- W2VReS8 (Pmm2, no. 25), P atom occupying a S lattice site (site 4 of 4), 1 in 16: rev-vdW-DF2 calculated widest DOS gap near the Fermi level EF 0.352 eV, calculated energy separation between the highest filled and lowest empty states 0.000 eV
- Ir3Si (I4/mcm, no. 140), Ge atom occupying a Si lattice site, 12.5% Ge: HSE06 D(E) averaged from about 0.4 eV below to about 0.4 eV above EF 0.381 states/eV per atom
- SrPd2GaSn (P4/nmm, no. 129): PBEsol ΔHf -0.7 eV per atom
- SnSb2Te4 (R-3m, no. 166), Na atom occupying a Sb lattice site, 1 in 8: r2SCAN+rVV10 lattice parameter a 4.311 Å, cell length c 41.58 Å, average bond length at the dopant site (6 nearest neighbors) 3.130 Å, relative variation of the volume per atom -2.171 %
- Y5CuGa4 (P4/mmm, no. 123): PET-OMAD-S (machine-learned potential) (remark: without LO-TO splitting) ω_max(Γ) 166 cm^-1
- Ba3SiO5 (tribarium silicate) (I4/mcm, no. 140), Y atom occupying a Ba lattice site (10-fold site), 1 in 12: LDA calculated widest DOS gap near the Fermi level EF 3.530 eV, calculated energy separation between the highest filled and lowest empty states 0.000 eV
- Ga4AlAsSb4 (R3m), In substituting for Al, 1 in 4: LDA (remark: doubtful: it includes the strain energy of another functional's geometry) energy of substitution 0.4 eV
- VMo5Ge2 (P-4m2, no. 115), neutral antisite Ge on the Mo sublattice (next to 2 V), 32-atom cell: r2SCAN greatest distance moved by any host atom 0.049 Å
- L21 TaNi2Al(110) slab, 10.5 Å film: HSEsol+SOC (remark: doubtful: it includes the strain energy of another functional's geometry) surface energy 2.4 J/m²
- ScAlN2 (P3m1), (11-20) surface, 6.6 Å film: PBEsol ionisation energy 4.7 eV
- Sc3CoAl3Sn2 (P31m, no. 157), Ga atom occupying an Al lattice site, 1 in 9: PET-MAD-S 1.6 (machine-learned potential) energy of substitution 0.1 eV
- TiAu9 (C2/m, no. 12): r2SCAN D(E) averaged from about 0.4 eV below to about 0.4 eV above EF 0.433 states/eV per atom
- CsK2Cl3(010) slab (Immm, no. 71), 13.1 Å film: PET-MAD-S 1.6 (machine-learned potential) surface energy 0.1 J/m²
- C54 RuAl2, Pb atom occupying a Ru lattice site, 1 in 8: HSE06 (remark: doubtful: it includes the strain energy of another functional's geometry) energy of substitution 7.2 eV
- Li2PtAl(110) slab (F-43m, no. 216), 8.5 Å film: r2SCAN+SOC work function Φ 3.9 eV
- Ca2Pt3InAl4 (P-4m2, no. 115): r2SCAN+SOC D(E) averaged from about 0.4 eV below to about 0.4 eV above EF 0.435 states/eV per atom
- TaNbNi (Fddd), (010) surface, 6.3 Å film: MACE-MPA-0 (machine-learned potential) surface energy 2.3 J/m²
- AgHg2InS4 (I-42m, no. 121), neutral Kr interstitial defect, 32-atom cell, from the pure elements: r2SCAN+D3(BJ) (remark: doubtful: it includes the strain energy of another functional's geometry) energy of formation 2.6 eV
- Pt7Cu (Fm-3m, no. 225), Pb atom occupying a Cu lattice site, 1 in 4: LDA D(E) averaged from about 0.4 eV below to about 0.4 eV above EF 1.129 states/eV per atom
- Cu8GaSi2 (Immm, no. 71): HSE06 ΔHf -0.1 eV per atom
- ScV2AlO6 (R3, no. 146), neutral vanadium vacancy defect (site 2 of 2), 40-atom cell: HISS net spin magnetisation per cell 11 Bohr magnetons, maximum spin magnetic moment on a single atom 1.679 Bohr magnetons
- Mg2NiO3(11-20) slab (P-3m1, no. 164), 6.0 Å film: r2SCAN+rVV10 calculated Eg 0.9 eV
- ZrPd3 (I4/mmm), (100) surface, 4.0 Å film: PBEsol+DMFT maximum PM-phase persistent d-shell moment 0.016 Bohr magnetons, maximum short-time (τ = 0) d-shell moment 0.746 Bohr magnetons, quasiparticle mass renormalisation 1.015
- Sc2Pd2Pb (P4/mbm, no. 127): SevenNet-0 (machine-learned potential) G_VRH 20.78 GPa, VRH-averaged elastic modulus E 58.16 GPa, c11 123.7 GPa, c12 94.37 GPa, c13 79.58 GPa, c33 117.1 GPa